crystal & space group & case & theory & remark & M_tot per cell [Bohr magnetons] & maximum spin magnetic moment on a single atom [Bohr magnetons] \\
\hline
TaFeBa2O6 & P4/mmm, No. 123 & nitrogen on the oxygen site (next to 1 Ta), 16.7% N & PBE & - & 3.428 & 2.663 \\
Pb3MgO4 & P4mm, No. 99 & thallium on the lead site (site 3 of 3), 1 in 12 & LDA & doubtful & 0.372 & 0.029 \\
GaAl2P2As & P3m1 & Pb substituting for Al (next to 3 As and 1 P), 1 in 8 & r2SCAN+D3(BJ) & doubtful: the moment doesn't fit the electron count, so bands are partly filled on this k-mesh & 0.667 & 0.069 \\
ZrHfSi2O8 & P-4m2, No. 115 & nitrogen on the oxygen site (site 1 of 4), 12.5% N & revPBE & - & 1 & 0.696 \\
Sn4Ge9Si3 & P3m1, No. 156 & indium on the tin site (site 1 of 4), 25% In & PBEsol & doubtful & 0.273 & 0.042 \\
α-GeTe & R3m, No. 160 & neutral tellurium antisite on the germanium site, under +1.6% of biaxial strain in the (0001) plane, 32-atom cell & PBE0 & - & 2 & 0.479 \\
Ti3SrBa2O9 & P4mm, No. 99 & neutral oxygen vacancy defect (site 2 of 6), 30-atom cell & r2SCAN & doubtful: the moment doesn't fit the electron count, so bands are partly filled on this k-mesh & 1.763 & 0.285 \\
NaBH4 & P42/nmc, No. 137 & neutral sodium vacancy defect, 24-atom cell & PBEsol & - & 1 & 0.061 \\